1. O6RbRu2Sc (I-42m, No. 121), at the lattice parameters of KScRu2O6: DFT (PBEsol) ⟨dNN⟩ 2.028 Å, average nearest-neighbor distance at the 20-coordinate Rb site 2.975 Å
2. CdPbSSe (P3m1, No. 156), at the lattice parameters of CdHgSSe: DFT (PBE) ⟨dNN⟩ 2.546 Å, average nearest-neighbor distance at the 4-coordinate Pb site 2.740 Å
3. Fe4Ta2O9 (P-3c1), +1.5% biaxial strain in the (0001) plane, other dimensions held: DFT (PBE) ⟨dNN⟩ 2.013 Å, shortest Ta–X distance (X in the first shell) 1.927 Å, longest center-to-vertex distance in the Ta coordination polyhedron 2.153 Å
4. CrO6Re (P4/mbm, No. 127), at the lattice parameters of CrMoO6: DFT (r2SCAN) ⟨dNN⟩ 1.834 Å, average nearest-neighbor distance at the 6-coordinate Re site 1.861 Å
5. matlockite-type BaFI (P4/nmm, No. 129), [100] axis strained by +1.6%, remaining dimensions unchanged: DFT (PBEsol) ⟨dNN⟩ 2.961 Å, shortest Ba–X distance (X in the first shell) 2.657 Å, longest center-to-vertex distance in the Ba coordination polyhedron 2.690 Å
6. GaSb3Se4Te2, two-dimensional crystal, biaxially strained in plane by -0.5%: DFT (PBE) ⟨dNN⟩ 2.674 Å, vertical distance between the top and bottom atoms 8.159 Å, shortest Ga–X distance (X in the first shell) 2.422 Å, longest center-to-vertex distance in the Ga coordination polyhedron 2.547 Å
7. NbCrP8 (C2), on the lattice of VCrP8: DFT (PBEsol) ⟨dNN⟩ 2.199 Å, average nearest-neighbor distance at the 6-coordinate Nb site 2.405 Å
8. La2PdO4 (I4/mmm), on the lattice of La2CuO4: DFT (PBEsol) ⟨dNN⟩ 2.191 Å, average nearest-neighbor distance at the 4-coordinate Pd site 1.982 Å
9. BaHf2O6Sr (Fm-3m, No. 225), at the lattice parameters of BaSrTi2O6: DFT (PBEsol) ⟨dNN⟩ 2.129 Å, average nearest-neighbor distance at the 6-coordinate Hf site 1.966 Å
10. FKNb4O5 (P4/mmm, No. 123), sheared by +5.4% between the [100] and [001] axes: DFT (r2SCAN) ⟨dNN⟩ 2.158 Å, shortest F–X distance (X in the first shell) 2.197 Å, longest center-to-vertex distance in the F coordination polyhedron 2.197 Å
11. AlGaInSb3 (P3m1, No. 156), under biaxial strain of +1.5% in the (0001) plane, other dimensions fixed: DFT (PBE) ⟨dNN⟩ 2.739 Å, shortest Al–X distance (X in the first shell) 2.713 Å, longest center-to-vertex distance in the Al coordination polyhedron 2.767 Å
12. Te2Zr, two-dimensional crystal, biaxially strained in plane by +1.5%: DFT (PBE) ⟨dNN⟩ 2.926 Å, vertical distance between the top and bottom atoms 3.535 Å, shortest Zr–X distance (X in the first shell) 2.926 Å, longest center-to-vertex distance in the Zr coordination polyhedron 2.926 Å
13. AsGa (Fm-3m, No. 225), at the lattice parameters of InAs: DFT (PBE) ⟨dNN⟩ 2.873 Å, average nearest-neighbor distance at the 6-coordinate Ga site 2.873 Å
14. GeN8Si5 (Pm, No. 6), under biaxial strain of +1.6% in the (001) plane, other dimensions fixed: DFT (PBEsol) ⟨dNN⟩ 1.756 Å, shortest Si–X distance (X in the first shell) 1.731 Å, longest center-to-vertex distance in the Si coordination polyhedron 1.780 Å
15. ScGe2SbTe5 (P3m1), +1.5% shear strain between [1-100] and [0001]: rVV10 ⟨dNN⟩ 2.950 Å, shortest Sb–X distance (X in the first shell) 2.995 Å, longest center-to-vertex distance in the Sb coordination polyhedron 3.367 Å
16. Sn2PtSSe5, sheet, +4.5% biaxial strain in its plane: DFT (PBEsol) ⟨dNN⟩ 2.595 Å, vertical distance between the top and bottom atoms 3.100 Å, shortest Pt–X distance (X in the first shell) 2.462 Å, longest center-to-vertex distance in the Pt coordination polyhedron 2.532 Å